Simulation summary

When the Pt-Zn-In compound PtZn2In (P63/mmc) is calculated with r²SCAN, the density of electronic states at εF is 0.23 per eV per atom.
We ran r²SCAN on MgMn2B6 (magnesium manganese boride) (Immm) and found that its density of electronic states at εF is 0.29 per eV per atom.
We ran r²SCAN on MnCoSi2 (manganese cobalt silicide) (P21) and found that its density of electronic states at εF is 0.30 per eV per atom.
We ran r²SCAN on Ti2Pd8As (Immm) and found that its density of electronic states at εF is 0.34 per eV per atom.
When the Cu-Ag compound Cu7Ag (Fm-3m) is calculated with r²SCAN, the density of electronic states at εF is 0.28 per eV per atom.
When BiRhTe (Pmn21) is calculated with r²SCAN, the density of electronic states at εF is 0.22 per eV per atom.
We ran r²SCAN on Ca2LaZn4Si4 (Immm) and found that its density of electronic states at εF is 0.38 per eV per atom.
When the Sc-Mg-Zn-Ga compound Sc2MgZnGa2 (P-6m2) is calculated with r²SCAN, the density of electronic states at εF is 0.63 per eV per atom.
We ran r²SCAN on the Fe-Ni-Rh compound FeNi2Rh (I-4m2) and found that its density of electronic states at εF is 0.77 per eV per atom.
When the Pd-Cu-Zn compound Pd3CuZn2 (Cmmm) is calculated with r²SCAN, the density of electronic states at εF is 0.30 per eV per atom.
When Sr2Ni3RhSb4 (strontium nickel rhodium antimonide) (P-4m2) is calculated with r²SCAN, the density of electronic states at εF is 0.63 per eV per atom.
When CuAuIn2Se4 (I-42m) is calculated with r2SCAN+rVV10, the density of electronic states at εF is 0.007 per eV per atom.
We ran r²SCAN on Y2PdPt (P4/mmm) and found that its density of electronic states at εF is 0.54 per eV per atom.
We ran r²SCAN on the Ca-Mg-Cu compound CaMgCu17 (R3m) and found that its density of electronic states at εF is 0.31 per eV per atom.
We ran r²SCAN on BaMoRuP2 (barium molybdenum ruthenium phosphide) (I-4m2) and found that its density of electronic states at εF is 0.60 per eV per atom.
When the Ag-Au-Zn compound Ag4Au5Zn (P4/mmm) is calculated with r²SCAN, the density of electronic states at εF is 0.27 per eV per atom.